DFT results

Task: estimate the DFT-HSE06 result for InSn₂Br₅ (I4/mcm).
Answer: computed minimum vertical gap between the valence and conduction bands 2.89 eV

Q: What does DD-r²SCANH with spin-orbit coupling give for Li3Mg4TaO8 (Cm)?
A: The computed E_gap is 6.06 eV.

Task: estimate the r²SCAN+rVV10 result for LiBaF₃ (Pm3̄m).
Answer: low-frequency dielectric constant 11.9
Experiment gives LiBaF3 (Pm-3m) a static permittivity of 11.71 (cubic).

Task: estimate the BEEF-vdW result for YbCuGe (P6₃/mmc).
Answer: enthalpy of formation -0.48 eV per atom